DFT results

crystal & space group & theory & ΔE_mix vs. C222 In5GaP4Sb2 and C222 In5GaAs4Sb2 [meV atom⁻¹] \\
\hline
triclinic As3 Ga1 In5 P1 Sb2 & P1 & LDA & 1.059 \\